Simulation summary

## Cu5Zn7Ga (Imm2)
r2SCAN meta-GGA results
spectral width of the indefinite-permittivity range: 0.00 eV
mean interband ε″ (800–2500 nm): 82

## C12H4B2Br2Cl4 (C2/c)
r²SCAN+rVV10 results
formation energy per atom: -0.10 eV/atom

## CaRh2Zn2B (P4/mmm)
r2SCAN meta-GGA results
mean atoms-in-molecules (AIM) basin volume for Ca: 13.8 Å3
mean atoms-in-molecules (AIM) basin volume for Rh: 18.6 Å3
mean atoms-in-molecules (AIM) basin volume for Zn: 17.2 Å3
mean atoms-in-molecules (AIM) basin volume for B: 9.2 Å3

## Sc4PdPt2 (R-3m)
r2SCAN meta-GGA results
scandium 3d density of states at the Fermi energy per eV per scandium atom: 0.53
palladium 4d density of states at the Fermi energy per eV per palladium atom: 0.23
platinum 5d density of states at the Fermi energy per eV per platinum atom: 0.099

## Zr3Co6Si5 (Pmmn)
r2SCAN meta-GGA results
volume per atom: 13.2 Å³/atom

## Sr2VO(PO4)2 (Cc)
r²SCAN+U results
effective mass of holes in the [10−1] direction: 2.3 mₑ

## AgCrZrS4 (P2)
r2SCAN meta-GGA results
maximum sphere-projected spin moment: 2.74 Bohr magnetons

## Hf2Co21B6 (Fm-3m)
r²SCAN + spin-orbit coupling results
m_orb(Hf) for M ∥ a: -0.015 Bohr magnetons